## Cr2Mo2C3 (space group C2/m, #12)
SevenNet-l3i5 (machine-learned potential) results
softest optical mode frequency at q = 0 (negative if unstable): 102.0 1/cm

## Zn3CdSeTe3 (space group Amm2, #38)
Stillinger-Weber (force field) results
softest optical mode frequency at q = 0 (negative if unstable): 65.73 1/cm

## NiNa2S2 (space group Ibam, #72)
DFT (r2SCAN) results
remark: not the ground state; doubtful
softest optical mode frequency at q = 0 (negative if unstable): -582.6 1/cm

## Ga5PAs2Sb2 (space group I-4m2, #119)
PET-OMAD-S+D3(BJ) (machine-learned potential) results
softest optical mode frequency at q = 0 (negative if unstable): 48.03 1/cm

## InTiBr6 (space group R-3, #148)
DFT (PBEsol) results
softest optical mode frequency at q = 0 (negative if unstable): 50.68 1/cm

## Ir2Ti (space group Fd-3m, #227)
PET-MAD-S 1.6 (machine-learned potential) results
softest optical mode frequency at q = 0 (negative if unstable): -111.4 1/cm

## CoAsO4 (space group P2/m)
rev-vdW-DF2 results
softest optical mode frequency at q = 0 (negative if unstable): 216.3 1/cm

## L12 TiPd3 (space group Pm-3m), -2.4% biaxial strain in the (111) plane
hybrid DFT (HSE06) results
softest optical mode frequency at q = 0 (negative if unstable): 122.9 1/cm

## La4SbP2Se (space group P2/m, #10)
DFT (PBEsol) results
softest optical mode frequency at q = 0 (negative if unstable): 76.83 1/cm

## HfCuLa3S7 (space group P6_3, #173)
DFT (r2SCAN) results
remark: doubtful: it relaxed to a cell whose proportions differ from the given one's by over 8%
softest optical mode frequency at q = 0 (negative if unstable): 36.85 1/cm
ε∞ (isotropic average): 6.561
n∞ (orientational average): 2.562
Δn (ne − no): -0.128

## Fe5Co2Ni5 (space group C2/m)
DFT (PBEsol) results
softest optical mode frequency at q = 0 (negative if unstable): 152.7 1/cm

## Sn2BiNaO6 (space group C2/m, #12)
MACE-MPA-0 (machine-learned potential) results
softest optical mode frequency at q = 0 (negative if unstable): -73.99 1/cm

## Sc5SbTe4 (space group Immm, #71)
PET-MAD-S 1.6 (machine-learned potential) results
softest optical mode frequency at q = 0 (negative if unstable): -43.39 1/cm

## PtTiHfS6 (space group Cm, #8)
rVV10 results
softest optical mode frequency at q = 0 (negative if unstable): -67.43 1/cm

## C8H6Se2 (space group P2_1/c, #14), 6 GPa
r2SCAN+D3(BJ) results
softest optical mode frequency at q = 0 (negative if unstable): 59.17 1/cm

## Pd6VNb (space group P-6m2, #187)
DFT (r2SCAN) results
softest optical mode frequency at q = 0 (negative if unstable): -57.77 1/cm

## HgAsSb (space group P3m1, #156)
DFT (LDA) results
softest optical mode frequency at q = 0 (negative if unstable): 100.1 1/cm

## borazine (BNH2), 2 GPa
PET-MAD-S 1.6+D3(BJ) (machine-learned potential) results
softest optical mode frequency at q = 0 (negative if unstable): 64.38 1/cm

## ZnPb4S5 (space group I4, #79)
PET-OMAD-S (machine-learned potential) results
softest optical mode frequency at q = 0 (negative if unstable): -52.50 1/cm

## Pt2Hf (space group I4/mmm, #139)
PET-OMAD-S (machine-learned potential) results
softest optical mode frequency at q = 0 (negative if unstable): 94.34 1/cm

## GaCr2N (space group R3m, #160)
MACE-MPA-0 (machine-learned potential) results
softest optical mode frequency at q = 0 (negative if unstable): 97.85 1/cm

## WMn2Ge (space group P4/mmm)
DFT (PBEsol) results
softest optical mode frequency at q = 0 (negative if unstable): 125.5 1/cm

## ZnLi3Fe8Ge4 (space group I4/mmm, #139)
DFT (PBEsol) results
softest optical mode frequency at q = 0 (negative if unstable): -54.83 1/cm

## Al2In (space group P-3m1, #164)
DFT (PBEsol) results
softest optical mode frequency at q = 0 (negative if unstable): 42.00 1/cm

## SnZrSr2O6 (space group P2_1/c, #14)
SevenNet-0 (machine-learned potential) results
softest optical mode frequency at q = 0 (negative if unstable): 86.71 1/cm

## Na2InH5 (space group P4/mmm)
DFT (LDA) results
softest optical mode frequency at q = 0 (negative if unstable): -478.5 1/cm

## PtCo4Fe5 (space group P4/mmm, #123)
MACE-MPA-0 (machine-learned potential) results
softest optical mode frequency at q = 0 (negative if unstable): 66.40 1/cm

## Al2In2PSb3 (space group P-4m2, #115)
DFT (PBEsol) results
softest optical mode frequency at q = 0 (negative if unstable): 42.03 1/cm

## Fe2Sb3 (space group R-3c)
SevenNet-0 (machine-learned potential) results
remark: doubtful: it relaxed to a cell whose proportions differ from the given one's by over 8%
softest optical mode frequency at q = 0 (negative if unstable): 56.31 1/cm

## Ga3ZnLa (space group I-4m2, #119)
PET-MAD-S 1.6 (machine-learned potential) results
softest optical mode frequency at q = 0 (negative if unstable): 36.64 1/cm

## CdIn2GeAs4 (space group I-42m)
MACE-MPA-0 (machine-learned potential) results
softest optical mode frequency at q = 0 (negative if unstable): 46.18 1/cm

## CsRbCd2Bi2 (space group P4mm)
DFT (PBEsol) results
softest optical mode frequency at q = 0 (negative if unstable): 24.78 1/cm